Formula & Symmetry & System & Theory & Electron affinity [eV] \\
\hline
Ga₃PAs₂ & Imm2, orthorhombic & (010) face, 17.8 Å slab & RPBE+D3 & 3.83 \\